Simulation summary

At the r²SCAN level, In3Al4AsBi6 (space group R3m) (-0.8% uniaxial strain along [0001]) shows an avg. transverse strain εT of 0.181 %.